{"formula": "bcc-Mo Σ19 (116)[1-10] symmetric tilt grain boundary containing Al", "case": "areal solute density 1.63 atoms/nm²", "xc": "PBEsol", "remark": "the same calculation in r2SCAN missed its lab check", "strongest-binding-site segregation energy, relative to the most stable site in bulk Mo (negative if bound) [eV]": -0.59}